We ran DFT (r2SCAN) on the neutral Cu interstitial (Cu_i) in OsRb2F6 (P-3m1, #164) (27-atom simulation cell, with respect to the elemental phases) (remark: doubtful: the cell's symmetry or starting geometry may have kept it from a lower structure) and found that its formation energy is 2.30 eV.
We ran MS0 on a neutral Ga vacancy (V_Ga) (site 1 of 4) in Ga4InP2Sb3 (R3m, #160) (30-atom simulation cell, with respect to the elemental phases) (remark: doubtful: it includes the strain energy of another functional's geometry) and found that its formation energy is 1.97 eV.
We ran BEEF-vdW on a neutral C vacancy (V_C) (next to 2 Hf and 4 Ti) in Ti2Hf3C2N3 (Imm2, #44) (50-atom simulation cell, with respect to the elemental phases) (remark: doubtful: it includes the strain energy of another functional's geometry) and found that its formation energy is 1.08 eV.
We ran WC on a neutral P-on-As antisite (next to 1 Al and 3 Ga) in Ga2AlP2As (P3m1) (36-atom cell, from the pure elements) (remark: doubtful: it includes the strain energy of another functional's geometry) and found that its formation energy is -0.25 eV.